Computed values

compound, case, method, remark, isolated-step energy per unit length (extrapolated from terrace widths of 7.8 to 15.6 Å) [meV/Å]
MoSi2, "step along [1-10] on the (110) surface, C11b structure, unreconstructed, one layer high", LDA on rescaled PBEsol geometries, the same calculation in r2SCAN+rVV10 missed its lab check; not converged with the slab's thickness or the k-mesh, 39.9